First-principles data

strontium tantalum oxide (Sr₂Ta₂O₇) (C2/m, #12) | HSE06 | computed smallest valence-to-conduction band separation at the same k-point 6.35 eV | computed band gap with SOC 6.13 eV | computed smallest same-k valence-to-conduction gap with SOC 6.31 eV; vs experiment: Sr2Ta2O7 (Cmcm): band gap = 4.6 eV (powder)
SSr₃Te₂ (I4/mmm, #139) | r2SCAN+rVV10 | distance to the convex hull 64 meV/atom | energy of cohesion 4.45 eV atom⁻¹ | mass density 4.49 g/cm³ | formation energy with SOC -2.121 eV atom⁻¹
SrLa₅Au₆ intermetallic (Cmmm, #65) | r2SCAN | La–Au nearest-neighbor distance 3.20 Å | Sr–Au nearest-neighbor distance 3.33 Å
CaPd4ZnAl2 (R-3m) | r2SCAN (remark: metallic, and in good metals electrons carry most of the heat) | Pugh's ratio B/G 2.42 | P-wave velocity V_P 4.33 km/s | shear sound velocity 2.24 km/s | mean sound velocity v_m 2.50 km/s | Debye temperature θ_D 291 K | minimal lattice thermal conductivity (k_min) 0.75 W/m·K
YbGa₂ intermetallic (P6/mmm, #191) | r2SCAN | resistivity–mean free path product along the worst axis 13.9 ×10⁻¹⁶ Ω m²
potassium silver neptunium chloride (K₂AgNpCl₈) (P2/m, #10) | r2SCAN+rVV10 | absolute local spin moment on Ag including SOC 0.36 μB | absolute local spin moment on Np including SOC 2.65 μB | net spin moment μ_S from a spin-orbit calculation 1.88 μB per formula unit
scandium selenide (ScSe₂) (C2/m, #12) | HSE06 | computed VBM–CBM gap 0.90 eV
Ba₃Pt₄Bi₄ intermetallic (Immm, #71) | r2SCAN+rVV10 (remark: metallic, and in good metals electrons carry most of the heat) | Pugh's ratio B/G 4.22 | P-wave velocity V_P 2.93 km/s | shear sound velocity 1.24 km/s | mean sound velocity v_m 1.41 km/s | Debye temperature θ_D 137 K | minimal lattice thermal conductivity (k_min) 0.32 W/m·K